AlN (P63mc), cleavage through a sheet of Ca on Al sites in the (10-10) plane, wurtzite structure, 1.62 Ca per nm² or 1 per 4 primitive cells of the plane, neutral cell, cut between atomic planes 1.79 Å apart, with Al and N outermost on both sides by r²SCAN -> maximum atomic moment m_max in the large-separation limit of rigid cleavage 0.49 μB
HfSi2 (Cmcm), free-standing 0.47 nm diameter [100] nanowire, 4 atoms per repeat, as HfSi3 by PBEsol on rescaled r²SCAN geometries -> largest local magnetic moment on any atom 0.36 μB, lowest signed atom-resolved magnetic moment (positive along the largest moment) 0.03 μB, sum of local magnetic moments per 4-atom cell 0.45 μB
MoP (P-6m2), free-standing 2.05 nm diameter [0001] nanowire, 73 atoms per repeat, as Mo37P36 by RPBE on rescaled r²SCAN geometries (remark: functionals differ widely on its moments; its moments gain little, and may vanish with more k-points) -> largest local magnetic moment on any atom 0.00 μB
Ta₂N (P-3m1, trigonal), suspended (10-10)-oriented film, 1.78 nm in thickness,, atomic layers: 20, termination: Ta on both faces, as-cut spacing to next Ta layer: 0.89 Å by RPBE on rescaled r²SCAN geometries (remark: functionals differ widely on its moments) -> largest local magnetic moment on any atom 0.00 μB
Ni (Fm-3m, cubic), suspended (111)-oriented film, 3 nm in thickness,, 15-atomic-layer-thick film by RPBE on rescaled PBEsol geometries -> largest local magnetic moment on any atom 0.71 μB, lowest signed atom-resolved magnetic moment (positive along the largest moment) 0.66 μB, sum of local magnetic moments per 15-atom cell 10.13 μB